compound  symmetry  system  method  result
WRb₃O₃F₃  #146  -  DFT (PBEsol)  lattice constant a 6.441 Å; lattice constant c 15.78 Å
Pb₃TeO₄I₂  #38  (010) surface, 11.4 Å thick film  HSE06 hybrid DFT  electron affinity 4.00 eV